RuAl [Pm-3m], in uniaxial strain normal to (110), lateral lattice held
functional: r²SCAN
remark: run without spin, though a magnetic state lies lower at the highest stress
σ_true (tension, ε = 1.2%): 4.46 GPa
σ_true (tension, ε = 3%): 10.4 GPa
σ_true (tension, ε = 6%): 18.7 GPa
σ_true (tension, ε = 9%): 25.2 GPa
σ_true (tension, ε = 12%): 30.2 GPa
σ_true (tension, ε = 15%): 33.9 GPa

non-crystalline In–Ga–Zn oxide with [In]:[Ga]:[Zn] = 1:3:2, O atom (bonded to 1 In, 1 Ga and 1 Zn; 2.72 Å from the defect) at an O vacancy holding two H (charge 0; as two H on metals; the missing O was bonded to 2 In, 1 Ga and 1 Zn; nearest metals In at 1.6 Å, Ga at 1.8 Å, Zn at 2.7 Å, In at 3.3 Å and Ga at 3.8 Å)
functional: HSE06 on r2SCAN geometries
remark: such values missed their lab check; a learned potential made the glass; the structure isn't a minimum in HSE06; includes a lasting rearrangement of the glass
¹⁷O quadrupole coupling C_Q (eQV_zz/h): 4.66 MHz

silicon oxidation by aqueous H₂O₂ in the cluster approximation (Si-Si bond of SiH₂(SiH₃)-SiH₃), 3 further explicit waters, etchant at 1 mol/L, a second alternative to the lowest path found, one-step oxidation
functional: LC-ωPBE-D3(BJ)/SMD//B3LYP-D4
remark: this method missed its lab check
Gibbs energy of activation at 25 °C taken as the largest increase from the reactants or any preceding minimum: 162.3 kJ/mol

alpha-TiAu, cell and coordinates from the r²SCAN meta-GGA
functional: HSE06 + Boltzmann transport with a constant mean free path
remark: the same calculation in r2SCAN missed its lab check; so anisotropic that a polycrystal's value can lie far from the mean
295 K ordinary Hall coeff. (low field, B along a, − for electrons, + for holes): 1.31 ×10⁻¹⁰ m³/C
ordinary Hall resistivity per unit field ρH/B at 295 K for weak B along c (negative for electron-like conduction): 1.73 ×10⁻¹⁰ m³/C
ordinary Hall effect (OHE) coefficient averaged over orientations at 295 K (weak field, negative for electrons): 1.45 ×10⁻¹⁰ m³/C

Ir [Fm-3m], Rh on Ir's site
functional: r²SCAN
defect relaxation volume (216-site supercell): -0.5 Å3
minimum interatomic distance between the defect atom and Ir: 2.72 Å
Bader charge of the Rh defect atom: 0.13 e

amorphous InGaZnO4, Zn atom (bonded to 4 O; 3.57 Å from the defect) at an O vacancy holding one H (charge +1; as H on metal; the missing O was bonded to 1 Ga and 2 Zn; nearest metals Zn at 1.8 Å, Zn at 2.6 Å, Ga at 3.5 Å, Zn at 3.6 Å and Zn at 3.6 Å)
functional: r²SCAN
remark: such values missed their lab check; a learned potential made the glass; includes a lasting rearrangement of the glass; the sign means little, as η is near 1
⁶⁷Zn NQCC (C_Q): -42.7 MHz
quadrupole asymmetry parameter η: 0.97

amorphous SiO2 with 4.1 OH per nm², reaction O-H* + HfCpCl3 → O-HfCl3* + CpH (HfCpCl3 = trichloro(cyclopentadienyl)hafnium), 1.45 nm² cell, gas at 10 Pa
functional: transition-state theory on optB88-vdW//r2SCAN+rVV10
remark: r2SCAN+rVV10 missed its lab check on sticking probabilities; one patch of a glass that a learned potential made; the adsorbed and transition states count from slightly different forms of the surface; the reference surface relaxed to a lower form; the slab has a lower form; with estimated vibrations
log10 k_fwd (k_fwd in s⁻¹, adsorbed reactant) at 250 °C: 3.5

MgCl2(10-14), reaction Mg* + Cl* + CH3OH(g) → Mg(OCH3)* + HCl(g) at a top Mg atom (originally bonded to 5 Cl), 1.56 nm² cell
functional: HSE06-D3(BJ)//r2SCAN+rVV10
remark: not checked against measurements
ligand uptake energy (negative = exothermic): 0.32 eV

gas-phase dissociative ionization e⁻ + SnMe3Ph → SnMe3⁺ + Ph + 2 e⁻
functional: ωB97M-V//ωB97X-D3(BJ)
remark: not checked against measurements
0 K thermochemical limit for the reaction: 9.74 eV

non-crystalline In–Ga–Zn oxide with [In]:[Ga]:[Zn] = 2:2:1, O atom (bonded to 2 Ga and 2 Zn; 3.25 Å from the defect) at interstitial H (charge +1; as a hydroxyl; nearest metals Ga at 2.4 Å, Zn at 2.6 Å, In at 2.7 Å, Ga at 2.8 Å and In at 2.9 Å)
functional: HSE06 on r2SCAN geometries
remark: such values missed their lab check; a learned potential made the glass
¹⁷O quadrupole coupling C_Q (eQV_zz/h): -2.70 MHz

zinc-blende GaAs [F-43m], As on Ga's site, in its lowest form at each charge
functional: HSE06
hydrostatic strain-induced shift in formation energy for charge state q = 0 at ΔV/V = -1.5%: 74 meV
hydrostatic strain-induced shift in formation energy for charge state q = 0 at ΔV/V = +1.5%: -72 meV
ΔE_form (-2% biaxial strain, (001) plane, q = 0): 93 meV
ΔE_form (+2% biaxial strain, (001) plane, q = 0): -128 meV
formation energy change ΔE_form of the defect in charge state 0 (uniaxial stress ∥ [110], -1% strain): 19 meV
formation energy change ΔE_form of the defect in charge state 0 (uniaxial stress ∥ [110], +1% strain): -38 meV

C [Fd-3m, #227], Se_C defect, charge state +2
functional: r2SCAN + T-matrix
remark: not checked against measurements
resonance frequency for phonon scattering: 8.9 THz